Relaxed structures from a DFT study of As on O's site at the threading screw (c-type) dislocation in ZnO (P63mc)

They can include metastable forms and reference structures, such as a clean host or a free molecule. Learned potentials proposed many of the starting structures, and made any amorphous part.

The defect in the dipole's cell (AsO335Zn336, charge +2, net moment 1 μB), relaxed in r2SCAN:
672
Lattice="17.7143 -19.567 2.6031 20.9673 19.567 -2.603 0 0 10.4225" pbc="T T T"
O 27.657 12.133 -1.498
O 18.044 12.123 -1.36
O 24.455 12.142 -1.296
O 16.424 14.929 -1.29
O 21.243 12.13 -1.249
O 19.627 14.958 -1.103
O 22.851 14.956 -1.081
Zn 14.759 10.23 -1.036
Zn 16.395 7.477 -0.855
Zn 27.703 10.257 -0.923
Zn 26.071 7.467 -0.796
Zn 18.009 10.237 -0.777
Zn 16.384 13.003 -0.81
O 21.221 17.761 -0.793
Zn 19.609 7.437 -0.679
Zn 22.843 7.453 -0.66
Zn 21.234 10.244 -0.673
Zn 24.466 10.26 -0.723
Zn 26.102 13.053 -0.706
Zn 17.983 4.65 -0.599
Zn 24.455 4.665 -0.576
Zn 19.625 13.043 -0.611
Zn 22.86 13.048 -0.582
Zn 21.219 4.655 -0.507
Zn 17.994 15.823 -0.452
Zn 21.245 15.833 -0.362
O 35.63 1.862 -0.211
O 5.131 4.652 -0.109
Zn 27.476 -0.803 0.118
Zn 1.887 0.903 0.119
Zn 5.125 0.896 0.1
O 8.307 4.784 0.083
Zn 14.573 -0.884 0.157
Zn 8.322 0.85 0.183
Zn 37.323 0.896 0.193
O 32.345 1.901 0.248
O 9.77 2.138 0.163
O 34.071 4.669 0.248
O 29.026 -2.09 0.415
Zn 34.054 0.857 0.365
O 9.995 7.475 0.425
Zn 16.331 -3.66 0.495
Zn 6.736 3.667 0.499
Zn 25.986 -3.653 0.602
Zn 30.75 -1.177 0.617
O 11.649 4.659 0.597
O 11.598 10.293 0.598
Zn 11.54 1.55 0.739
O 30.839 4.681 0.71
O 30.967 -4.664 0.826
Zn 13.122 -3.579 0.836
O 13.213 7.482 0.792
Zn 9.831 3.928 0.922
Zn 8.283 6.582 0.859
O 29.247 7.468 0.904
O 14.805 10.291 0.944
Zn 27.577 -6.617 1.007
Zn 29.169 -3.99 1.034
Zn 32.543 3.746 1.016
O 8.286 -4.606 1.08
O 29.179 1.913 1.123
O 13.446 2.002 1.06
O 14.833 4.705 1.125
O 16.423 7.476 1.122
O 27.636 10.257 1.056
Zn 11.569 -6.49 1.23
O 9.963 -1.707 1.197
O 27.595 4.687 1.155
Zn 11.54 6.528 1.219
O 26.014 7.468 1.181
O 18.027 10.267 1.198
O 16.427 13.072 1.164
Zn 30.927 6.553 1.349
O 19.61 7.434 1.298
O 22.815 7.453 1.318
O 21.223 10.268 1.305
O 24.427 10.284 1.255
O 26.047 13.1 1.275
Zn 9.957 -9.31 1.373
Zn 30.862 -6.56 1.423
O 5.11 -4.607 1.406
O 32.472 -1.847 1.383
Zn 30.92 1.141 1.353
O 17.987 4.612 1.38
O 24.41 4.642 1.405
Zn 13.136 9.34 1.405
O 19.632 13.089 1.366
O 22.835 13.091 1.395
Zn 9.979 -3.682 1.498
O 21.203 4.619 1.472
Zn 29.31 9.341 1.531
O 18.037 15.902 1.525
Zn 8.358 -6.5 1.605
O 6.72 -1.803 1.576
O 16.347 1.772 1.639
O 26.015 1.868 1.585
Zn 13.147 3.829 1.645
Zn 29.294 3.836 1.575
Zn 14.743 12.142 1.581
O 21.239 15.893 1.615
O 19.579 1.807 1.715
O 22.814 1.815 1.718
Zn 14.752 6.587 1.652
Zn 27.681 6.582 1.702
Zn 16.368 9.345 1.716
Zn 27.676 12.096 1.744
Zn 32.458 -3.769 1.821
O 3.504 -1.805 1.754
O 35.668 -1.791 1.792
Zn 26.063 9.338 1.794
Zn 17.969 6.515 1.892
Zn 24.444 6.543 1.931
Zn 19.608 9.308 1.894
Zn 22.84 9.328 1.922
Zn 18.008 12.106 1.871
Zn 24.467 12.132 1.938
Zn 16.405 14.874 1.907
Zn 6.772 -3.732 2.002
O 21.157 -0.978 2.04
Zn 16.329 3.721 1.976
Zn 26.058 3.79 2.021
Zn 21.212 6.521 1.991
Zn 21.235 12.113 1.984
O 17.902 -0.993 2.052
O 24.372 -0.974 2.067
O 27.373 -0.844 2.069
O 1.874 0.98 2.101
O 5.14 0.989 2.087
Zn 19.631 14.898 2.133
Zn 3.524 -3.73 2.184
O 14.546 -1.047 2.188
O 8.364 1.022 2.183
O 37.286 0.981 2.174
Zn 27.675 1.076 2.205
Zn 19.574 3.732 2.152
Zn 22.82 3.74 2.159
Zn 22.862 14.908 2.152
O 19.561 -3.757 2.34
Zn 8.273 -0.917 2.269
Zn 11.06 -0.624 2.25
Zn 14.625 0.96 2.264
O 19.591 -14.918 2.448
O 22.811 -3.755 2.371
Zn 5.139 -0.952 2.445
Zn 17.949 0.945 2.426
Zn 24.442 0.97 2.413
O 33.981 0.995 2.367
Zn 21.265 17.687 2.434
O 21.196 -6.533 2.542
O 16.313 -3.754 2.472
Zn 34.002 -0.986 2.463
Zn 37.322 -0.958 2.547
Zn 1.899 -0.95 2.512
Zn 21.191 0.952 2.451
O 6.757 3.762 2.489
O 16.329 -14.924 2.561
O 17.967 -12.136 2.633
O 21.212 -12.122 2.599
O 19.585 -9.331 2.629
O 17.959 -6.534 2.589
O 26.057 -3.706 2.586
Zn 28.95 -1.771 2.607
O 24.427 -12.077 2.722
O 16.353 -9.343 2.744
O 22.819 -9.306 2.67
O 24.449 -6.524 2.663
O 11.551 1.135 2.684
O 14.731 -12.116 2.82
O 14.725 -6.572 2.795
O 13.075 -3.794 2.823
Zn 16.27 -1.807 2.822
Zn 19.528 -1.834 2.77
Zn 22.75 -1.831 2.793
Zn 3.512 1.826 2.817
O 8.351 6.576 2.834
O 26.073 -9.323 2.874
Zn 6.73 1.829 2.912
O 9.955 3.86 2.873
Zn 17.989 -15.884 3.038
Zn 21.217 -15.888 3.001
O 13.113 -9.317 3.009
O 27.677 -6.521 2.98
Zn 21.17 -4.632 3.044
O 29.257 -3.676 3.041
Zn 25.912 -1.775 2.965
Zn 35.705 1.797 3.001
O 32.437 3.729 3.003
O 11.496 -12.106 3.136
Zn 17.954 -4.627 3.096
Zn 5.105 4.628 3.112
Zn 14.767 -15.899 3.229
Zn 19.602 -13.085 3.187
Zn 22.813 -13.086 3.23
Zn 19.582 -7.449 3.214
O 11.497 -6.505 3.209
Zn 24.388 -4.625 3.152
Zn 9.825 1.928 3.212
O 11.603 6.507 3.201
Zn 16.38 -13.084 3.298
Zn 17.992 -10.277 3.295
Zn 21.198 -10.266 3.26
Zn 16.387 -7.462 3.334
Zn 22.79 -7.432 3.253
Zn 14.767 -4.672 3.294
O 30.857 6.511 3.33
Zn 24.394 -10.236 3.387
O 9.893 -9.305 3.352
O 30.914 -6.423 3.406
Zn 13.186 -1.933 3.388
O 30.767 0.985 3.435
Zn 8.258 4.685 3.389
O 13.206 9.307 3.386
Zn 14.777 -10.253 3.484
Zn 25.991 -7.455 3.455
Zn 27.574 -4.627 3.457
O 9.773 -3.83 3.466
Zn 32.632 1.871 3.501
Zn 34.153 4.648 3.458
O 29.253 9.317 3.51
Zn 13.174 -13.045 3.56
Zn 13.171 -7.443 3.633
O 8.258 -6.539 3.585
O 13.146 3.593 3.611
O 29.212 3.773 3.567
O 14.789 6.466 3.626
Zn 9.925 7.446 3.642
O 14.846 12.107 3.563
Zn 27.642 -10.234 3.657
O 27.632 6.538 3.68
O 16.419 9.286 3.693
O 27.641 12.114 3.721
Zn 11.565 -10.241 3.791
Zn 29.242 -7.415 3.809
Zn 11.548 -4.618 3.802
O 32.569 -3.647 3.813
O 26.034 9.323 3.771
Zn 11.536 10.247 3.832
O 18.049 12.103 3.847
Zn 11.481 4.644 3.85
Zn 30.94 4.662 3.942
O 18.007 6.461 3.871
O 24.433 6.483 3.91
O 19.635 9.284 3.871
O 22.84 9.305 3.9
O 24.454 12.145 3.915
O 16.455 14.921 3.882
Zn 9.958 -7.443 4.001
Zn 30.809 -4.552 4.005
O 6.691 -3.638 3.991
O 11.35 -1.363 3.959
As 30.668 -0.772 3.972
O 16.375 3.645 3.954
O 26.045 3.669 4.006
O 21.227 6.474 3.968
Zn 13.124 7.438 4.041
O 21.247 12.122 3.963
O 19.598 3.67 4.129
O 22.826 3.668 4.138
Zn 29.313 7.464 4.133
O 19.641 14.941 4.114
O 22.862 14.955 4.131
O 3.48 -3.668 4.163
O 8.19 -0.781 4.247
O 27.61 0.84 4.208
Zn 14.762 10.222 4.175
Zn 9.564 -2.136 4.336
O 14.617 0.838 4.262
Zn 12.777 1.73 4.328
Zn 29.089 2.048 4.345
Zn 14.692 4.609 4.318
Zn 27.693 10.241 4.299
Zn 8.285 -4.754 4.366
O 5.078 -0.869 4.423
O 17.942 0.886 4.402
O 21.201 0.886 4.431
O 24.44 0.87 4.399
Zn 27.656 4.733 4.399
Zn 16.356 7.422 4.351
Zn 26.054 7.477 4.42
Zn 17.997 10.216 4.427
Zn 16.402 13.009 4.393
O 21.262 17.755 4.416
O 1.885 -0.879 4.49
O 37.37 -0.87 4.524
O 34.223 -0.813 4.479
Zn 19.593 7.425 4.529
Zn 21.226 10.236 4.539
Zn 24.457 10.265 4.49
Zn 26.098 13.062 4.508
Zn 5.123 -4.646 4.633
Zn 17.942 4.631 4.614
Zn 24.442 4.661 4.642
Zn 22.832 7.449 4.554
Zn 19.625 13.026 4.601
Zn 22.858 13.048 4.631
Zn 32.663 -1.913 4.746
Zn 21.203 4.647 4.702
O 16.35 -1.878 4.809
O 19.6 -1.879 4.75
O 22.883 -1.878 4.774
O 3.527 1.878 4.798
Zn 16.243 1.852 4.77
Zn 26.049 1.886 4.847
Zn 18.007 15.805 4.76
Zn 21.254 15.829 4.846
Zn 6.697 -1.863 4.903
O 26.263 -1.833 4.935
O 6.827 1.869 4.895
Zn 19.558 1.869 4.936
Zn 22.817 1.869 4.944
O 17.962 -15.82 5.017
O 21.216 -15.818 4.98
O 21.218 -4.65 5.024
Zn 3.503 -1.876 4.993
Zn 35.783 -1.897 4.993
O 35.657 1.882 4.989
O 17.96 -4.654 5.076
O 24.496 -4.636 5.135
O 10.155 1.888 5.142
O 5.158 4.643 5.094
O 14.707 -15.838 5.209
O 19.594 -13.041 5.165
O 22.831 -13.032 5.209
O 21.211 -10.238 5.239
O 19.588 -7.447 5.192
O 22.834 -7.428 5.232
O 16.343 -13.047 5.277
O 17.979 -10.265 5.273
O 16.374 -7.494 5.311
O 14.787 -4.775 5.273
Zn 17.976 -0.891 5.276
Zn 21.22 -0.903 5.27
Zn 24.49 -0.884 5.305
Zn 1.903 0.909 5.33
Zn 5.164 0.899 5.316
O 24.436 -10.233 5.362
O 26.046 -7.475 5.431
O 27.711 -4.704 5.449
O 13.329 -2.127 5.36
Zn 14.78 -0.844 5.375
Zn 27.848 -0.759 5.414
Zn 8.504 0.889 5.391
Zn 37.338 0.902 5.404
O 8.415 4.656 5.358
O 34.081 4.689 5.438
Zn 17.981 -17.74 5.46
O 13.109 -13.04 5.539
O 14.726 -10.25 5.463
O 32.437 1.945 5.465
O 27.704 -10.235 5.636
O 13.1 -7.458 5.615
Zn 19.586 -3.679 5.573
Zn 22.819 -3.681 5.598
O 29.95 -0.536 5.619
Zn 34.119 0.857 5.613
O 10.007 7.451 5.62
Zn 19.603 -14.941 5.68
Zn 16.358 -3.661 5.685
Zn 6.753 3.664 5.731
Zn 16.378 -14.946 5.79
Zn 21.203 -12.12 5.831
O 11.499 -10.256 5.771
O 29.332 -7.43 5.795
Zn 17.983 -6.482 5.817
Zn 21.192 -6.48 5.777
O 11.447 -4.642 5.798
Zn 26.055 -3.647 5.774
O 11.638 4.651 5.821
O 11.596 10.254 5.808
Zn 17.994 -12.139 5.866
Zn 19.592 -9.303 5.861
Zn 22.797 -9.287 5.906
Zn 24.409 -6.472 5.9
Zn 11.561 -1.53 5.946
O 30.823 4.651 5.932
Zn 24.391 -12.108 5.969
Zn 16.397 -9.338 5.982
O 9.882 -7.457 5.983
O 30.978 -4.617 6.015
O 13.203 7.449 6.016
Zn 14.785 -12.121 6.051
Zn 26.012 -9.342 6.106
Zn 14.811 -6.573 6.05
Zn 13.265 -3.918 6.115
Zn 9.965 3.589 6.063
Zn 8.335 6.491 6.053
O 29.244 7.476 6.114
Zn 13.17 -9.318 6.242
Zn 27.589 -6.596 6.184
O 14.811 10.249 6.152
O 8.267 -4.686 6.34
O 9.654 -1.986 6.278
Zn 30.792 1.504 6.306
O 28.974 2.053 6.324
Zn 32.579 3.801 6.268
O 14.814 4.618 6.289
O 16.411 7.437 6.326
O 27.652 10.295 6.277
Zn 11.573 -12.115 6.374
Zn 11.558 -6.515 6.414
O 13.14 1.725 6.393
O 27.571 4.728 6.375
O 26.009 7.493 6.396
O 18.036 10.226 6.403
O 16.46 12.992 6.368
Zn 29.187 -4.188 6.476
Zn 11.524 6.494 6.457
O 19.619 7.422 6.507
O 22.827 7.445 6.532
O 21.232 10.263 6.517
O 24.432 10.296 6.467
O 26.064 13.116 6.487
Zn 9.961 -9.319 6.585
Zn 30.9 -6.563 6.615
O 5.112 -4.598 6.612
O 17.992 4.612 6.596
O 24.43 4.616 6.62
Zn 30.92 6.548 6.551
Zn 13.139 9.31 6.616
O 19.642 13.08 6.58
O 22.846 13.096 6.608
O 32.645 -1.794 6.722
Zn 13.12 3.696 6.707
O 21.217 4.611 6.682
Zn 29.316 9.352 6.744
O 18.044 15.892 6.746
O 16.379 1.812 6.766
O 26.061 1.764 6.834
Zn 14.742 6.507 6.826
Zn 14.763 12.092 6.802
O 21.254 15.895 6.824
Zn 8.347 -6.572 6.856
Zn 9.955 -3.814 6.855
O 6.755 -1.757 6.875
O 19.594 1.807 6.917
O 22.834 1.798 6.927
Zn 29.251 3.914 6.897
Zn 27.67 6.615 6.932
Zn 16.372 9.305 6.919
Zn 32.504 -3.767 7.003
O 3.523 -1.799 6.974
O 35.775 -1.819 6.983
Zn 26.075 9.366 7.008
Zn 17.974 6.515 7.101
Zn 24.457 6.526 7.139
Zn 19.624 9.292 7.106
Zn 22.854 9.323 7.131
Zn 18.042 12.055 7.086
Zn 24.486 12.145 7.148
Zn 6.774 -3.709 7.203
O 21.216 -0.985 7.249
Zn 16.332 3.739 7.198
Zn 26.076 3.728 7.21
Zn 21.223 6.513 7.201
Zn 21.252 12.11 7.195
Zn 16.492 14.76 7.161
O 17.954 -0.984 7.263
O 24.486 -1.005 7.275
O 1.894 0.984 7.314
O 5.172 1.003 7.3
Zn 19.653 14.892 7.34
O 17.968 -17.684 7.442
Zn 3.53 -3.726 7.403
O 27.856 -1.122 7.428
O 14.736 -1.008 7.375
Zn 31.198 -0.758 7.446
Zn 12.028 0.658 7.45
O 37.303 0.983 7.39
O 8.535 1.058 7.423
Zn 19.583 3.731 7.355
Zn 22.83 3.726 7.37
Zn 22.883 14.916 7.362
Zn 8.483 -0.953 7.496
Zn 14.823 0.929 7.462
Zn 27.714 0.932 7.474
O 19.585 -3.754 7.553
O 22.835 -3.764 7.576
Zn 24.441 0.943 7.647
Zn 17.962 0.956 7.621
O 34.037 1.006 7.596
O 19.604 -14.917 7.66
O 16.337 -3.755 7.675
O 26.088 -3.798 7.749
Zn 1.923 -0.944 7.732
Zn 5.157 -0.936 7.673
Zn 34.222 -0.945 7.721
Zn 21.2 0.948 7.659
O 6.771 3.761 7.709
Zn 21.279 17.685 7.651
O 16.341 -14.914 7.77
O 17.974 -12.134 7.844
O 21.226 -12.13 7.811
O 19.592 -9.334 7.84
O 17.969 -6.539 7.798
O 21.208 -6.538 7.754
Zn 37.387 -0.953 7.766
O 24.465 -12.131 7.943
O 22.833 -9.328 7.883
O 24.453 -6.541 7.877
O 11.552 -1.105 7.884
O 14.735 -12.108 8.029
O 16.358 -9.342 7.958
O 14.746 -6.564 8.026
Zn 19.579 -1.83 7.982
Zn 22.82 -1.838 7.992
Zn 26.071 -1.848 8.045
Zn 3.538 1.836 8.021
O 10.013 3.809 8.05
O 8.363 6.58 8.027
O 26.072 -9.356 8.081
O 13.142 -3.844 8.066
Zn 16.366 -1.824 8.096
Zn 6.81 1.813 8.06
Zn 17.998 -15.876 8.249
Zn 21.233 -15.885 8.21
O 13.112 -9.313 8.22
O 27.673 -6.59 8.157
O 30.826 1.041 8.2
Zn 35.735 1.83 8.225
O 32.476 3.746 8.236
Zn 17.981 -4.633 8.297
Zn 21.192 -4.634 8.256
Zn 5.121 4.621 8.335
Zn 14.776 -15.882 8.432
Zn 19.609 -13.085 8.399
Zn 22.823 -13.099 8.446
O 11.494 -12.105 8.354
Zn 19.592 -7.453 8.425
O 11.496 -6.489 8.396
Zn 24.399 -4.637 8.372
O 29.265 -3.905 8.354
Zn 13.273 -1.914 8.398
O 11.598 6.517 8.438
Zn 16.385 -13.076 8.51
Zn 17.999 -10.277 8.51
Zn 21.204 -10.273 8.472
Zn 22.797 -7.451 8.465
Zn 8.318 4.677 8.527
O 30.854 6.499 8.529
Zn 24.404 -10.281 8.596
O 9.896 -9.284 8.565
Zn 16.406 -7.468 8.56
O 30.929 -6.522 8.591
Zn 14.835 -4.676 8.581
Zn 9.898 1.944 8.611
O 13.203 9.321 8.597
Zn 14.778 -10.247 8.698
Zn 25.984 -7.496 8.669
Zn 27.487 -4.743 8.749
Zn 29.098 -2.01 8.727
Zn 32.555 1.839 8.663
O 13.322 3.848 8.676
Zn 34.177 4.656 8.693
O 29.256 9.311 8.72
Zn 13.182 -13.032 8.776
Zn 13.17 -7.437 8.834
O 8.311 -6.446 8.83
O 9.958 -3.57 8.823
O 14.838 6.556 8.806
O 14.824 12.116 8.786
Zn 27.639 -10.267 8.869
O 29.246 3.673 8.859
O 27.647 6.504 8.906
Zn 9.919 7.444 8.865
O 16.431 9.327 8.899
Zn 11.563 -10.235 9.007
Zn 29.238 -7.456 9.021
O 32.662 -3.888 8.959
Zn 11.544 4.624 9.023
O 26.046 9.32 8.983
Zn 11.528 10.242 9.039
Zn 11.619 -4.631 9.051
O 30.981 -1.594 9.137
O 18.021 6.478 9.083
O 24.441 6.487 9.116
O 19.638 9.295 9.085
O 22.844 9.308 9.109
Zn 9.976 -7.425 9.234
O 6.728 -3.632 9.18
O 11.742 1.387 9.166
O 16.407 3.649 9.187
O 26.043 3.672 9.189
Zn 30.951 4.648 9.153
O 21.235 6.48 9.178
Zn 13.138 7.45 9.232
Zn 30.897 -4.681 9.261
O 19.621 3.672 9.335
O 22.834 3.671 9.347
Zn 29.319 7.456 9.348
O 3.508 -3.666 9.38
O 14.901 0.792 9.443
O 27.667 0.834 9.449
Zn 8.416 -4.594 9.531
O 8.496 -0.829 9.492
Zn 29.395 1.816 9.495
Zn 13.531 2.149 9.539
Zn 6.752 -7.414 9.553
Zn 10.348 -1.715 9.554
O 5.165 -0.881 9.649
O 18.019 0.875 9.6
O 21.223 0.883 9.637
O 24.449 0.871 9.623
Zn 27.686 4.673 9.601
Zn 14.815 4.763 9.574
O 1.909 -0.89 9.709
O 34.178 -0.858 9.707
O 37.363 -0.884 9.745
Zn 5.17 -4.626 9.846
Zn 32.785 -2.177 9.811
O 19.54 -1.882 9.962
O 22.788 -1.895 9.969
O 25.998 -1.933 10.022
Zn 6.869 -1.843 10.002
O 3.501 1.878 10.002
O 6.749 1.884 10.048
Zn 26.072 1.906 10.028
O 16.249 -1.865 10.08
Zn 16.403 1.869 10.09
O 17.972 -15.813 10.228
O 21.227 -15.809 10.189
O 21.182 -4.658 10.235
Zn 3.558 -1.869 10.195
Zn 35.782 -1.908 10.239
Zn 19.604 1.878 10.157
Zn 22.829 1.877 10.162
O 17.92 -4.65 10.28
O 12.915 -1.881 10.329
O 14.724 -15.818 10.413
O 19.59 -13.033 10.377
O 22.83 -13.039 10.423
O 21.2 -10.241 10.449
O 19.566 -7.445 10.404
O 22.814 -7.441 10.442
O 24.441 -4.661 10.352
O 16.344 -13.036 10.489
O 17.961 -10.246 10.487
O 16.329 -7.449 10.535
O 14.669 -4.651 10.55
Zn 17.913 -0.893 10.492
Zn 21.159 -0.903 10.481
Zn 24.378 -0.9 10.507
O 24.428 -10.242 10.57
O 26.033 -7.497 10.644
Zn 18.001 -17.732 10.668
O 14.72 -10.24 10.675
O 27.589 -4.777 10.702
O 13.114 -13.035 10.753
O 13.082 -7.449 10.812
Zn 19.556 -3.682 10.783
Zn 22.783 -3.687 10.812
Zn 19.613 -14.935 10.891
O 27.696 -10.243 10.85
Zn 16.393 -14.932 11.003
Zn 21.205 -12.122 11.043
O 11.495 -10.254 10.984
O 29.313 -7.443 11.007
Zn 17.966 -6.476 11.035
Zn 21.178 -6.486 10.987
O 11.451 -4.643 11.023
Zn 17.993 -12.123 11.077
Zn 19.585 -9.301 11.074
Zn 22.791 -9.298 11.115
Zn 24.397 -6.493 11.104
Zn 24.401 -12.122 11.168
Zn 16.378 -9.304 11.191
O 9.891 -7.443 11.209
Zn 14.751 -6.489 11.244
Zn 14.786 -12.109 11.265
Zn 26.002 -9.356 11.319
Zn 13.164 -9.303 11.452
Zn 11.566 -12.117 11.579
O 17.952 -17.691 12.65
